[PBEsol+DMFT at 600 K with a fixed double counting, paramagnetic] Fe4GaMn (space group #2): DMFT-calculated electronic gap of the paramagnet = 0.0 eV, maximum instantaneous local moment along a single axis (DMFT) = 3.32 Bohr magnetons, DMFT persistent local moment = 3.00 Bohr magnetons
[PBEsol+DMFT at 600 K with a fixed double counting, paramagnetic] N4OTi5 (space group #71): DMFT-calculated electronic gap of the paramagnet = 0.0 eV, ratio of the DMFT effective mass to the band mass = 1.25, Sommerfeld coefficient γ per formula unit from DMFT = 15.1 mJ/(mol K²), DMFT instantaneous local magnetic moment = 1.468 Bohr magnetons, DMFT persistent local moment = 0.16 Bohr magnetons
[r2SCAN+DMFT at 600 K with a fixed double counting, paramagnetic] CaCu5-type lanthanum pentanickel (space group #191), double counting: fixed, bands: r2scan, kelvin: 600: DMFT-calculated electronic gap of the paramagnet = 0.0 eV; vs experiment: LaNi5 (Haucke compound, P6/mmm): band gap = 0 eV (a metal, no gap)
[r2SCAN+DMFT at 600 K with a fixed double counting, paramagnetic] Fe5Pt3 (space group #65): DMFT-calculated electronic gap of the paramagnet = 0.0 eV, maximum instantaneous local moment along a single axis (DMFT) = 2.66 Bohr magnetons, largest dynamically screened local magnetic moment along a single axis in the paramagnetic phase (DMFT) = 2.30 Bohr magnetons